## PdSrBr5 (C2/c)
r2SCAN+rVV10 results
E_form: -1.2 eV atom⁻¹

## NbReSi (P-62m)
r2SCAN results
E_form: -0.6 eV atom⁻¹